{"compound": "bilayer with phosphorene on top of SiH", "method": "r2SCAN+rVV10", "binding energy [meV/Å²]": 10.3, "spacing [Å]": 2.70, "interface dipole [eV]": 0.0293}